[ωB97M-V//r²SCAN+rVV10] a-HfO2 with an OH site density of 6.7 sites/nm², reaction [C6H6N]* + LaCp3 → C5H5* + [C6H6N]La(C5H5)2 (LaCp3 = tris(cyclopentadienyl)lanthanum) at a full inhibitor layer of aniline (bound by aniline + OH* → C6H6N* + H2O; 4.2 per nm²), 1.19 nm² cell (remark: not checked against measurements; one patch of a glass that a learned potential made): reaction energy (from the separated reactants to the adsorbed products) = 0.36 eV, reaction energy (from the separated reactants to the separated products) = 2.03 eV